DFT results

r2SCAN+D3(BJ) predicts that monoclinic SnTiW2S8 in C2/m (remark: doubtful: the cell and its end members may not have kept one structure) has a formation energy referenced to the Imma phases of WSnS4 and WTiS4 of -5.255 meV/atom.